First-principles data

| Crystal | Symmetry | Case | Theory | Remark | Result |
|---|---|---|---|---|---|
| α-cristobalite SiO$_{2}$(101) slab bearing 4.9 single silanols (≡Si-OH) per square nanometer of surface | - | band of the O-H stretch of weakly hydrogen-bonded OH bonded to Si (one mode per cell) at the reacting site before the step O-SiMe3* + GaMe3 → O-GaMe2* + SiMe4 (earlier: SiMe3(NMe2) binds at O-H and loses NMe2 as HNMe2), lateral cell size 1.6 nm² | PBEsol | not checked against measurements | IR intensity per cell with the field normal to the surface 0.6 km/mol |
| amorphous HfO2 with 6.7 OH per nm² | - | C atom (in a molecule with no bond to the surface; bonded to O and Mo; one of 6 alike) of intact adsorbed Mo(CO)6, coverage 0.84 per nm² | r²SCAN+rVV10 | one small patch, and a learned potential made the glass | C-O bond distance 1.14 Å; C-Mo bond distance 2.06 Å; height relative to the topmost heavy atom of the surface before adsorption 2.8 Å |
| otherwise adsorbate-free Ge(001)-(2×1) | - | reaction CH3* + H* → CH4(g) (recombinative desorption) at neighbouring atoms of two dimers in one row (Ge-CH3 and Sn-H), 2.56 nm² slab cell | transition-state theory on r²SCAN+rVV10 | this method missed its lab check on barriers | log10 of the rate coefficient for crossing the barrier, in s⁻¹, at 300 °C -7.6; log10 of the rate coefficient for crossing the barrier, in s⁻¹, at 400 °C -4.5; log10 of the rate coefficient for crossing the barrier, in s⁻¹, at 500 °C -2.2 |
| elementary step *SiHI$_{2}$ → *SiI$_{2}$ + *H on tetragonal-phase MoSi$_{2}$(110) with mixed Mo/Si termination | - | - | r²SCAN+rVV10//rev-vdW-DF2 | the same calculation in rev-vdW-DF2 missed its lab check | activation energy from the adsorbed reactant 0.91 eV |
| aluminium nitride | - | point defect Os$_{Al}$, charge +3, spin 1, about C3v symmetry, nucleus: N with 1 Os at 1.90 Å and 3 Al at 2.01 Å, 1.9 Å from the atom with the most spin | HSE06 | - | a$_{iso}$(¹⁴N) 0.70 MHz; ¹⁴N dipolar HFCC A$_{dip}$ (A∥ = A$_{iso}$ + 2A_dip) -2.81 MHz; ¹⁴N nuclear quadrupole coupling constant 2.10 MHz; EFG asymmetry (V$_{xx}$ − V$_{yy}$)/V$_{zz}$ 0.00; integrated spin magnetization in the atom's Voronoi volume 0.173 electrons; integrated s spin density inside the atomic PAW sphere 0.002 electrons |
| titanium disilicide | Fddd | point defect S$_{i}$, S on the Si site with the host atom pushed off it, p(H$_{2}$S) = p(H$_{2}$) = 1 bar, assuming no compound formation | r²SCAN+rVV10 on rescaled r²SCAN geometries | not checked against measurements; the lowest interstitial has a host atom off its site, which may take a high barrier to reach | log₁₀ solubility of S (S/host atomic ratio) at 800 °C -12.6 |
| Ni2Al3 | P-3m1 | Bi on Al's site, the lowest of the inequivalent sites, rich limits set by the pure elements or spontaneous vacancies, ignoring other compounds | RPBE on r²SCAN geometries | not checked against measurements | solution energy of Bi under Ni-rich conditions, relative to bulk Bi 0.96 eV; solution energy of Bi under Al-rich conditions, relative to bulk Bi 1.96 eV |
| Al1 Ir1 | Pm$\bar{3}$m | vacancy-mediated migration of Li, substituting for Ir, as a complex with a vacant Ir site | optB86b-vdW on r²SCAN geometries | not checked against measurements; an upper bound; activation energies built on it missed their lab check | activation energy for migration in three dimensions 4.40 eV; maximum saddle-point energy of the dopant-moving jumps, with the lowest dopant–vacancy pair as zero 1.69 eV |
| amorphous In-Zn oxide (In:Zn = 5:1) | - | O atom (bonded to 4 In at 2.07 to 2.46 Å), defect-free, quenched sample 7 | r²SCAN with semicore states | such values missed their lab check; a learned potential made the glass | nuclear quadrupole coupling constant C_Q of ¹⁷O 3.36 MHz |
| alpha-Al2O3 | R-3c | F on O's site next to Zn on Al's site, charge +1, spin 1/2, about C1 symmetry, nucleus: Al with 6 O at 1.83 to 1.99 Å, 1.91 Å from the atom with the most spin | HSE06 | the isotropic part lacks core polarization | smallest-magnitude principal value of the ²⁷Al hyperfine tensor -19.5 MHz; ²⁷Al principal hyperfine constant A$_{ii}$ (middle in magnitude) -22.1 MHz; aluminum-27 A-tensor principal value with the largest magnitude -22.6 MHz |
| 1L PbSnSeTe (SnS-type, top Sn/Se, bottom Pb/Te) | - | saddle point of whole-cell coherent switching, frozen lattice | r²SCAN+rVV10 | not checked against measurements | Pb–Se bond length at 5-coordinated Pb 2.77 Å; smallest Pb-Te separation for Pb atoms having 5 neighbors 3.18 Å; maximum Pb–Te bond length for Pb with coordination number 5 3.25 Å; smallest Sn-Se separation for Sn atoms having 5 neighbors 2.91 Å; maximum Sn–Se bond length for Sn with coordination number 5 3.54 Å; Sn–Te bond length at 5-coordinated Sn 2.92 Å |
| a-GaZnO (Ga:Zn = 2:1) | - | O atom (bonded to 2 Ga and 1 Zn at 1.83 to 1.95 Å) (the lower in coupling of 2 such), quenched sample no. 5, free of defects | r²SCAN with semicore states | such values missed their lab check; a learned potential made the glass | nuclear quadrupole coupling constant C_Q of ¹⁷O -4.37 MHz |